Calculated properties

HfRhPdAu (Pmmm), neutral Au vacancy, Au-rich
functional: DFT (r2SCAN)
formation energy before relaxation: 1.95 eV

Mg2SiO4 (Cmc21), neutral Si vacancy (V(Si)), μ_Si at the Si-rich limit
functional: DFT (r2SCAN)
formation energy before relaxation: 15.43 eV